| compound | symmetry | functional | result |
|---|---|---|---|
| ZrSbSe | C2/m | HSE06 hybrid DFT | computed energy gap 0.00 eV |
| orthorhombic Y₂TiN | Immm | r2SCAN meta-GGA | mean atomic volume 21.4 Å³/atom |
| tetragonal K₂BeGeTe₄ | I4̄2m | the study of doping limits (r2SCAN+rVV10, against HSE06's band edges) | upper limit of the Fermi level under n-type doping, measured down from the CBM 0.16 eV; p-type pinning energy relative to the VBM 0.39 eV |
| tetragonal Ag₂BeGeSe₄(1 1 0) | I4̄ | r2SCAN+rVV10 | surface energy 0.70 J/m^2 |
| monoclinic ordered AgInTe₁.₈₇₅Se₀.₁₂₅ | C2 | HSEsol | theoretical density 6.04 g/cm^3; E_hull (compound itself excluded from the hull) 2 meV atom⁻¹ |
| rhombohedral NaCo₄O₈ | R3̄m | r2SCAN meta-GGA | shear modulus 31 GPa; modulus of elasticity in tension 80 GPa |
| rhombohedral Ti₆Co₇ | R3̄m | r2SCAN meta-GGA | enthalpy of formation -0.23 eV/atom |
| InVO4 | I41/amd | an optimally tuned hybrid with spin-orbit coupling | computed energy gap 4.56 eV |